[r²SCAN] InGaZnO4 with an amorphous structure, O atom (bonded to 1 In, 1 Ga and 1 Zn; 3.21 Å from the defect) at an O vacancy holding one H (charge -1; as H on metal; the missing O was bonded to 3 In and 1 Ga; nearest metals Ga at 1.5 Å, Zn at 1.9 Å, Ga at 2.2 Å, Zn at 3.2 Å and Ga at 3.3 Å) (remark: not checked against measurements; a learned potential made the glass; metals trap two of the electrons, and in HSE06 such forms are almost never as stable as charge +1; without the cell's charged background, about 0.2 eV higher per unit of positive charge; with the core hole its sign may differ): initial-state O 1s core-level binding energy shift relative to the O average in the defect-free film = -0.07 eV, initial-state O 1s core-level shift (CLS) from the same atom's binding energy in the pristine structure = -0.11 eV
[HSE06 at r2SCAN's lattice] low quartz (SiO2), point defect C(O), charge 0, C1 symmetry: average distance between the defect C atom and 2 neighboring Si atoms = 1.791 Å
[r2SCAN on HSE06 geometries] β-Si3N4, point defect Si(N), charge +2, spin 1/2, on the N site with 3 Si at a mean 1.73 Å, about C1 symmetry, nucleus: N with 3 Si at 1.71 to 1.74 Å, 2.97 Å from the atom with the most spin: ¹⁴N NQCC = -1.67 MHz, local spin population from Voronoi analysis = 0.077 electrons
[HSE06-D3(BJ) on r2SCAN+rVV10 geometries] MoS2 monolayer on a polar single-layer CuGaP2Se6 substrate, 2×2 on 1×1 cells, the polar layer strained to fit, the polar layer's dipole towards MoS2, which lies on its side with the Cu (remark: not checked against measurements): vacuum-to-vacuum electrostatic potential step (top minus bottom) = 0.292 V
[HSE06+rVV10 on r2SCAN+rVV10 geometries] isolated Ca adatom on free-standing graphene containing a Stone-Wales defect (remark: not checked against measurements): ΔE‡ for passage through the sheet, relative to the landing site = 8.63 eV
[r²SCAN] rhombohedral LaAlO3 [R-3c], H(i) diffusion, path: the lowest for long-range travel within one plane, charge -1 (remark: rough, as the host's stress is far from linear; a rival form or path lies close; not checked against measurements): migration volume (positive if pressure raises the barrier) = 6.1 Å3, ∂Em/∂ε_biax in the (001) plane, tensile strain positive = -272 meV/%, lowest (signed) strain coefficient of the migration energy among orientations, under uniaxial tension along [100] = -131 meV/%, maximum strain derivative of the migration barrier over orientations, uniaxial stress along [100] (tensile strain positive) = 50 meV/%
[PBEsol on r2SCAN geometries] interstitial Ru in amorphous HfSiO4, mean over cells' lowest sites (remark: not checked against measurements; a learned potential made the glass): ε(+4/+3) − Ev = 0.25 eV, ε(0/−1) − Ev = 2.75 eV
[ωB97X-D3(BJ)] pre-reaction complex of the gas-phase protolysis InCl3 + N2H4 → In(NH2NH)Cl2 + HCl, singlet: H–Cl distance (bond formed in the reaction) = 2.56 Å, Mayer bond order of the new H–Cl bond made by the reaction = 0.05
[CCSD(T)//ωB97X-D3(BJ)] reaction HfF3(OH)(g) + e⁻ → HfF3(g) + OH⁻(g) (remark: not checked against measurements): 0 K thermochemical limit for the reaction = 4.04 eV
[ωB97X-D3(BJ)] product-side complex on the gas-phase ligand-exchange pathway from WF6 + AlH(CH3)2 to WHF5 + Al(CH3)2F, singlet: Al–F distance (bond formed in the reaction) = 1.84 Å, Mayer bond order of the new Al–F bond made by the reaction = 0.55
[r²SCAN] orthorhombic titanium silicide TiSi2 [Fddd], Zr replacing Ti at a stacking fault with (001) fault plane, with a shift of 1/4[110], axes b < a < c (remark: not checked against measurements): segregation energy at the site closest to the fault plane (negative = bound) = -0.050 eV, minimum segregation energy among sites near the fault, negative if attractive = -0.071 eV
[RPBE] anti-post-perovskite V3PN (remark: not checked against measurements): AFS (sum of spin-up and spin-down) = 29.0 Å⁻², Fermi velocity averaged over the Fermi surface = 2.78 ×10⁵ m/s, Fermi-level DOS per atom = 0.811 states/(eV atom)
[r²SCAN] TiAlN2 [I41/amd], Na migration by the interstitial mechanism, an ordered alloy: Q_Bader(Na), lowest-energy state = 0.78 e, m_Na, lowest-energy state = 0.0 Bohr magnetons, ΔV_rel (ground state) = 21.4 Å3, shortest Na–N interatomic distance in the most stable configuration = 2.03 Å, shortest Na–Al interatomic distance in the most stable configuration = 2.07 Å, shortest Na–Ti interatomic distance in the most stable configuration = 2.63 Å
[PBEsol on r2SCAN geometries] cubic Mo [Im-3m], substitutional Pt solute on the Mo site at a coherent (112) twin boundary (remark: not checked against measurements): segregation energy at the site closest to the fault plane (negative = bound) = -0.574 eV, minimum segregation energy among sites near the fault, negative if attractive = -0.618 eV
[r2SCAN with semicore states] amorphous In-Zn mixed oxide with a molar In-to-Zn ratio of 1:1, In atom (bonded to 5 O at 1.99 to 2.23 Å), defect-free, quenched sample 1 (remark: such values missed their lab check, which had only other elements; a learned potential made the glass): ¹¹⁵In C_Q = -278 MHz
[r²SCAN] amorphous In-Ga-Zn oxide (In:Ga:Zn = 1:3:6), Zn atom (bonded to 4 O; to 5 O without the defect; 3.60 Å from the defect) at interstitial H (charge -1; as a hydroxyl; nearest metals Zn at 2.4 Å, Zn at 2.7 Å, In at 2.7 Å, In at 2.7 Å and In at 2.8 Å) (remark: not checked against measurements; a learned potential made the glass; metals trap two of the electrons, and in HSE06 such forms are almost never as stable as charge +1; includes a lasting rearrangement of the glass; without the cell's charged background, about 0.2 eV higher per unit of positive charge; with the core hole its sign may differ): initial-state Zn 1s core-level binding energy shift relative to the Zn average in the defect-free film = 0.24 eV, initial-state Zn 1s core-level shift (CLS) from the same atom's binding energy in the pristine structure = 0.65 eV